Calculated properties

formula; space group; system; functional; calculated band gap [eV]
RuRhPtAl₃; Amm2, #38; -; HSE12; 0.0
SrCaBr₂; R3̄m, #166; -3% uniaxial strain along [1-100]; hybrid DFT (HSE06); 0.0